{"compound": "L12 FePd3", "system": "Pb dopant on a Fe site, 1/8 substitution", "method": "PBEsol", "lattice parameter along the a axis [angstrom]": 3.854, "⟨d⟩ from the doped site to its 12 NNs [angstrom]": 2.804, "change in average atomic volume [%]": 2.209}